First-principles data

At the PET-OMAD-S (machine-learned potential) level, Cd6LaSc in P4/mmm (remark: without LO-TO splitting) shows a highest Γ-point phonon frequency of 184 cm-1. At the GW (G0W0@HSE06) level, Mg2GaVO6 in R3 shows a computed direct gap Eg,dir of 4.304 eV. According to r2SCAN+D3(BJ)-ATM, C₄H₅IN₂O in P1̄ (-3% biaxial strain parallel to (010)) has an electron effective mass m* of 1.46 m₀. At the SevenNet-0 (machine-learned potential) level, SmAsSe in P4/nmm (-1.2% biaxial strain parallel to (001)) shows a strain energy per atom of 3.295 meV atom⁻¹ and an avg. in-plane stress (+ = tension) of -1.879 GPa. According to r2SCANh, K4NaLiB2P4 in Cm (at 2 GPa) has a computed energy band gap of 2.66 eV. At the r2SCAN level, Mg5PdIn2 in I4/mmm (-0.5% biaxial strain in the (001) plane) shows a strain energy per atom of 0.264 meV atom⁻¹ and an avg. in-plane stress (+ = tension) of -0.391 GPa. At the r2SCAN level, scandium mononitride in P4₂/mnm (same cell size and shape as GaN) shows an average nearest-neighbour interatomic distance of 1.924 Å and a mean Sc-site bond distance (CN = 4) of 1.951 Å. At the PBEsol level, LiZn2ScO4 in I-42m shows a V/N of 11.9 Å^3/atom. At the HSE06 level, MnZnS₂ in P3m1 (spins antiparallel between neighbouring (0001) planes) shows a computed energy band gap of 2.50 eV. According to MS0, Zr₃Ni₂Cu in P4/mmm has a density of states within about 0.2 eV of the Fermi energy of 1.123 states/eV per atom. At the PBEsol level, LiNaPb₂Cl₆ in R3 shows an electron effective mass m* of 1.33 m₀. At the PET-OMAD-S (machine-learned potential) level, Ag3PS4 in P-43m shows a K0 of 64 GPa.